Ag3Au2Zn [P4/mmm] | PET-OMAD-S (machine-learned potential) | lowest optical phonon at the zone centre (negative if imaginary) 61.09 cm⁻¹
MgRhZn [I4mm] | r2SCAN meta-GGA | resistivity at 300 K 10.0 μΩ cm
KGaSiS4 [I-4] | r2SCAN meta-GGA | static dielectric constant 7.2
NaLiS2 [P-6m2] | DFT-LDA (remark: doubtful: this method may have relaxed the cell to another structure than the given one) | formation energy -1.11 eV/atom
TiCrRu5Ir [Amm2] | PET-OMat-S (machine-learned potential) | lowest optical phonon at the zone centre (negative if imaginary) 100.0 cm⁻¹
Li2ThPbSe4 [P2/m] | PET-MAD-S 1.6 (machine-learned potential) | lowest optical phonon at the zone centre (negative if imaginary) 36.20 cm⁻¹
VPd [Pmma] | PET-OMAD-S (machine-learned potential) | shear modulus (Hill average) 84.22 GPa | Young's modulus (Hill average) 223.1 GPa | Poisson's ratio (Hill average) 0.325 | longitudinal speed of sound in a polycrystal 5.817 km/s | transverse speed of sound in a polycrystal 2.964 km/s | elastic Debye temperature 413.9 K
RhAlCl6 [C2] | HSE06+D3 | calculated smallest direct gap 3.666 eV
Ti4PtCu [Cmmm] | GGA-PBEsol (remark: doubtful: it relaxed to a cell whose proportions differ from the given one's by over 8%) | density of states within about 0.4 eV of the Fermi level 0.838 states/eV per atom | highest zone-centre vibration of the computed cell 322.8 cm⁻¹
WSe3 [Im-3] | PET-OMAD-S (machine-learned potential) | longitudinal speed of sound in a polycrystal 4.103 km/s | transverse speed of sound in a polycrystal 2.334 km/s | elastic Debye temperature 276.0 K
NbV5 [Cmmm] | PET-OMat-S (machine-learned potential) | volume 14.3 Å³/atom
GaBNAs [Amm2] | optB88-vdW | volume 16.9 Å³/atom
HgSbOSe [C2] | TM | volume 20.5 Å³/atom
RbKI2O6 [Pm] | r2SCAN meta-GGA | lowest optical phonon at the zone centre (negative if imaginary) -47.76 cm⁻¹ | mean electronic relative permittivity 3.369 | long-wavelength refractive index (mean over directions) 1.836
Ca3BN3 [P4/mmm] | MACE-MPA-0 (machine-learned potential) | lowest optical phonon at the zone centre (negative if imaginary) 108.6 cm⁻¹
MgZn4Te5 [I-4m2] | PBE0-1/3+SOC | calculated smallest direct gap 3.183 eV